DFT results

formula & symmetry & method & calculated minimum direct band gap [eV] \\
\hline
Br4 Na2 Sn1 & No. 65 & DD-RSH-CAM & 4.512 \\